Formula & Symmetry & Functional & Result \\
\hline
NiPtIrO$_{6}$ & P$\bar{3}$1c & r²SCAN+U & magnitude of C$_{Q}$(O) 6.03 MHz; highest ν$_{NQR}$(O) 1.76 MHz \\
Cs$_{3}$AuO & P6$_{3}$/mmc & r²SCAN+rVV10 & magnitude of C$_{Q}$(O) 0.953 MHz; highest ν$_{NQR}$(O) 0.286 MHz \\
RbTlMoBr$_{6}$ & P$\bar{3}$1c & r²SCAN+U+rVV10 & magnitude of C$_{Q}$(Br) 168 MHz; highest ν$_{NQR}$(Br) 90.7 MHz \\
ZnTi(BO$_{3}$)$_{2}$ & P2$_{1}$/c & r²SCAN & magnitude of C$_{Q}$(Ti) 16.9 MHz; highest ν$_{NQR}$(Ti) 3.25 MHz; B-site V$_{zz}$ 2.85 ×10²¹ V/m²; B quadrupolar asymmetry parameter η$_{Q}$ 0.12; magnitude of C$_{Q}$(B) 2.79 MHz; highest ν$_{NQR}$(B) 1.40 MHz \\
TlFeScCl$_{6}$ & C2 & r²SCAN+U+rVV10 & magnitude of C$_{Q}$(Sc) 1.12 MHz; highest ν$_{NQR}$(Sc) 0.223 MHz \\
LaSc$_{2}$Au$_{3}$ & P4/mmm & r²SCAN & magnitude of C$_{Q}$(Sc) 6.71 MHz; highest ν$_{NQR}$(Sc) 1.44 MHz \\
ZrTiNi & P4/nmm & r²SCAN & magnitude of C$_{Q}$(Ti) 13.2 MHz; highest ν$_{NQR}$(Ti) 2.82 MHz; Ni-site V$_{zz}$ -0.07 ×10²¹ V/m²; Ni quadrupolar asymmetry parameter η$_{Q}$ 0.00; magnitude of C$_{Q}$(Ni) 0.276 MHz; highest ν$_{NQR}$(Ni) 0.138 MHz \\
Cu2NiSe2 & Ibam & r²SCAN & magnitude of C$_{Q}$(Ni) 1.43 MHz; highest ν$_{NQR}$(Ni) 0.724 MHz; Se-site V$_{zz}$ -7.00 ×10²¹ V/m²; Se quadrupolar asymmetry parameter η$_{Q}$ 0.42 \\
Ruddlesden-Popper Sr$_{2}$MnO$_{4}$ & - & r²SCAN+U & magnitude of C$_{Q}$(Mn) 29.3 MHz; highest ν$_{NQR}$(Mn) 8.78 MHz \\
Ca(VO)$_{2}$(PO$_{4}$)$_{2}$ & Fdd2 & r²SCAN+U & magnitude of C$_{Q}$(V) 2.31 MHz; highest ν$_{NQR}$(V) 0.447 MHz; P-site V$_{zz}$ 1.34 ×10²¹ V/m²; P quadrupolar asymmetry parameter η$_{Q}$ 0.28 \\
Pd$_{2}$MnAl & P4/mmm & r²SCAN & magnitude of C$_{Q}$(Mn) 18.3 MHz; highest ν$_{NQR}$(Mn) 5.49 MHz; Al-site V$_{zz}$ -0.39 ×10²¹ V/m²; Al quadrupolar asymmetry parameter η$_{Q}$ 0.00; magnitude of C$_{Q}$(Al) 1.39 MHz; highest ν$_{NQR}$(Al) 0.417 MHz \\
InBrCl2 & P-1 & r²SCAN+rVV10 & magnitude of C$_{Q}$(Br) 219 MHz; highest ν$_{NQR}$(Br) 111 MHz \\
Co(N$_{2}$H$_{5}$)$_{2}$(SO$_{4}$)$_{2}$ & P$\bar{1}$ & r²SCAN+U+rVV10 & magnitude of C$_{Q}$(S) 1.05 MHz; highest ν$_{NQR}$(S) 0.562 MHz \\
Mg$_{2}$PdSn$_{2}$ & I4$_{1}$/amd & r²SCAN & magnitude of C$_{Q}$(Pd) 19.9 MHz; highest ν$_{NQR}$(Pd) 5.97 MHz; Sn-site V$_{zz}$ 17.1 ×10²¹ V/m²; Sn quadrupolar asymmetry parameter η$_{Q}$ 0.33 \\
BaEuMgTe$_{3}$ & Cmcm & r²SCAN+rVV10 & magnitude of C$_{Q}$(Eu) 31.5 MHz; highest ν$_{NQR}$(Eu) 9.24 MHz; Mg-site V$_{zz}$ -0.73 ×10²¹ V/m²; Mg quadrupolar asymmetry parameter η$_{Q}$ 0.68; magnitude of C$_{Q}$(Mg) 3.51 MHz; highest ν$_{NQR}$(Mg) 0.980 MHz \\
C$_{15}$H$_{11}$I$_{2}$MnN$_{3}$ & C2/c & r²SCAN+rVV10 & magnitude of C$_{Q}$(I) 338 MHz; highest ν$_{NQR}$(I) 100 MHz \\